compound; space group; case; method; remark; transverse orbital magnetoresistance Δρ/ρ (averaged over three axes, with field times mean free path at 100 T nm) [%]; transverse orbital magnetoresistance Δρ/ρ (averaged over three axes, with field times mean free path at 1000 T nm) [%]; longitudinal orbital magnetoresistance Δρ/ρ (averaged over three axes, with field times mean free path at 100 T nm) [%]; longitudinal orbital magnetoresistance Δρ/ρ (averaged over three axes, with field times mean free path at 1000 T nm) [%]
LaPdO3; Pnma; r2SCAN structure, axes c < a < b; r2SCAN+SOC + Boltzmann transport with a constant mean free path; not checked against measurements; 2.5; 50; 1.1; 13
shandite-type Ni3In2S2; -; r2SCAN structure; PBEsol + Boltzmann transport with a constant mean free path; not checked against measurements; 3.3; 67; 2.9; 47
PdBi2; I4/mmm; r2SCAN structure; r2SCAN+SOC + Boltzmann transport with a constant mean free path; "not checked against measurements; without dispersion, so weakly bound layers or chains may lie too far apart; the lattice has imaginary phonons at 295 K in one or more functionals"; 1.1; 45; 0.60; 19
Pt3Ga7; Im-3m; r2SCAN structure; r2SCAN + Boltzmann transport with a constant mean free path; not checked against measurements; 3.9; 64; 2.3; 35
Ca2Zn3Sn6; Cmcm; r2SCAN structure, axes c < a < b; LAK + Boltzmann transport with a constant mean free path; not checked against measurements; 9.4; 180; 4.3; 55
PtPb3Bi; P4_2/mnm; r2SCAN structure; PBEsol + Boltzmann transport with a constant mean free path; "not checked against measurements; without dispersion, so weakly bound layers or chains may lie too far apart"; 6.1; 110; 2.8; 34
L12 NbRu3; Pm-3m; r2SCAN structure; LAK + Boltzmann transport with a constant mean free path; not checked against measurements; 0.81; 20; 0.40; 6.4
ZrIr3B4; P6_3/m; r2SCAN structure; LAK + Boltzmann transport with a constant mean free path; not checked against measurements; 0.85; 32; 0.50; 19
Pd2Sn; Pnma; r2SCAN structure, axes b < a < c; PBEsol + Boltzmann transport with a constant mean free path; not checked against measurements; 2.0; 37; 1.4; 24
Hf2CuGe4; Cmcm; r2SCAN structure, axes c < a < b; r2SCAN + Boltzmann transport with a constant mean free path; not checked against measurements; 3.9; 84; 2.0; 24
YGa6; P4/nbm; r2SCAN structure; HSE06 + Boltzmann transport with a constant mean free path; not checked against measurements; 3.7; 100; 0.55; 6.1
BaAg2; P6/mmm; r2SCAN structure; r2SCAN + Boltzmann transport with a constant mean free path; not checked against measurements; 1.2; 44; 0.76; 13
Mg3Hg; R32; r2SCAN structure; LAK + Boltzmann transport with a constant mean free path; not checked against measurements; 9.1; 150; 4.9; 60
δ-TaNi3; -; r2SCAN structure, axes a < c < b; HSE06 + Boltzmann transport with a constant mean free path; not checked against measurements; 0.93; 30; 0.45; 9.5
Li7Ge2; Cmmm; r2SCAN structure, axes c < a < b; HSE06 + Boltzmann transport with a constant mean free path; not checked against measurements; 0.98; 47; 0.43; 21
MoCoB; Pnma; r2SCAN structure, axes b < a < c; r2SCAN+SOC + Boltzmann transport with a constant mean free path; not checked against measurements; 2.4; 65; 0.56; 11
Mg3Au; P6_3cm; r2SCAN structure; HSE06 + Boltzmann transport with a constant mean free path; not checked against measurements; 9.4; 120; 5.2; 43
AuTe2Cl; Cmcm; r2SCAN structure, axes a < c < b; PBEsol + Boltzmann transport with a constant mean free path; "not checked against measurements; without dispersion, so weakly bound layers or chains may lie too far apart; its Fermi surface is small, so slight doping could change this greatly"; 2.6; 150; 1.8; 62
YPtAs; P6_3/mmc; r2SCAN structure; PBEsol + Boltzmann transport with a constant mean free path; not checked against measurements; 1.0; 24; 0.50; 7.1
Re7B3; P6_3mc; r2SCAN structure; r2SCAN + Boltzmann transport with a constant mean free path; not checked against measurements; 2.0; 48; 0.72; 14
NaLuPd6O8; Pm-3; r2SCAN structure; LAK + Boltzmann transport with a constant mean free path; "not checked against measurements; it has a gap, or nearly one, in some functional, so may be no metal"; 5.3; 140; 1.8; 19
Ba2Pd; Pnma; r2SCAN structure, axes b < a < c; HSE06 + Boltzmann transport with a constant mean free path; not checked against measurements; 3.0; 68; 1.3; 21
Zr3Al4C6; R-3m; r2SCAN structure; r2SCAN+SOC + Boltzmann transport with a constant mean free path; not checked against measurements; 2.7; 90; 1.4; 32
body-centered cubic elemental lithium; -; r2SCAN structure; LAK + Boltzmann transport with a constant mean free path; not checked against measurements; 0.002; 0.11; 0.001; 0.094